Computed values

Q: What does r²SCAN on r²SCAN+rVV10 geometries give for a free-standing ZrO<sub>2</sub> slab (parent phase: tetragonal P42/nmc, orientation: (100), cation layers: 8) (indexed with a = 3.6 Å, b = 3.6 Å, c = 5.2 Å, coverage of 1 NH<sub>3</sub> per 37 Å² on each surface) (remark: not checked against measurements)?
A: The energy of the crystal that it was cut from relative to the bulk monoclinic (P21/c) phase is 79.8 meV per cation.

Task: estimate the r²SCAN on r²SCAN+rVV10 geometries result for a free-standing HfO<sub>2</sub> slab (parent phase: tetragonal P42/nmc, orientation: (101), cation layers: 5) (bare slab, lateral cell dimensions optimized, areas based on the original cut, indices in the 3.6 × 3.6 × 5.2 Å basis) (remark: not checked against measurements).
Answer: energy of the crystal that it was cut from relative to the bulk monoclinic (P21/c) phase 147.5 meV per cation

Task: estimate the r²SCAN on r²SCAN+rVV10 geometries result for a free-standing (011) slab of antipolar orthorhombic (Pbca) Hf<sub>0.5</sub>Zr<sub>0.5</sub>O<sub>2</sub> with 3 cation layers (indexing cell: 10.0 × 5.2 × 5.1 Å, cation order: alternating Hf/Zr planes, adsorbates: none) (remark: not checked against measurements).
Answer: energy of the crystal that it was cut from relative to the bulk monoclinic (P21/c) phase 40.9 meV per cation